formula & space group & theory & calculated minimum vertical band gap [eV] \\
\hline
rhombohedral ScGaO₃ & R3̄, #148 & PBEsol0 & 6.999 \\
cubic Li₂CaSi & F4̄3m, #216 & DFT-HSE06 & 1.454 \\